Task: estimate the PBEsol+SOC result for K3RbPo2 [P-4m2] (remark: doubtful: it includes the strain energy of another functional's geometry).
Answer: energy of mixing from K2Po and Rb2Po in the Fm-3m structure 3.400 meV/atom